When the (110) surface of Co4PtAl5 (P4/mmm) (5.9 Å thick film) is calculated with HSE06 (remark: doubtful: the run may have ended in a false, metastable or unconverged electronic or spin state), the DOS within ~0.2 eV of EF is 0.242 states/eV per atom, the spin polarisation in the vicinity of the Fermi level is 15.73 % and the highest spin moment of any atom is 1.792 Bohr magnetons. We ran GGA-PBEsol on the (11-20) surface of Mg2Pd4In3 (P-3m1) (9.1 Å thick film) and found that its DOS within ~0.2 eV of EF is 0.404 states/eV per atom. We ran WC on the (001) surface of CaGa2Al (Pnma) (11.2 Å thick film) and found that its DOS within ~0.2 eV of EF is 0.328 states/eV per atom. We ran r²SCAN on HfCuSi2 (P4/nmm) and found that its DOS within ~0.2 eV of EF is 0.374 states/eV per atom.